DFT results

(NH2 + H)/Si(100)-(2×1) (one pair per dimer, all NH2 on one side of the row), surface Si atom (bonded to H and 2 Si, and to C of the adsorbate; 1.6 Å below the adsorbate-free surface's top heavy atom) beside reacted HCOOH (inserted into a surface Si-Si bond), at a coverage of 0.85/nm² by r²SCAN+rVV10 (remark: other products may be lower) => Si–H bond length 1.50 angstrom, d_min(Si–Si) 2.34 angstrom, max. Si-Si bond distance 2.35 angstrom, length of the Si-C bond to the adsorbed species 1.95 angstrom
amorphous Ga-Zn oxide (Ga:Zn = 1:1), Zn atom (bonded to 3 O and 1 H; to 4 O without the defect; 1.73 Å from the defect) at an O vacancy with one H 2.2 Å away (charge -1; as H on metal; the missing O was bonded to 1 Ga and 3 Zn; the metals nearest to the vacant site are Ga at 1.5 Å, Zn at 1.7 Å, Zn at 1.8 Å, Zn at 2.0 Å and Ga at 3.3 Å) by HSE06 on r²SCAN geometries (remark: such values missed their lab check; a learned potential made the glass; metals trap two of the electrons) => QCC C_Q for Zn-67 -11.6 MHz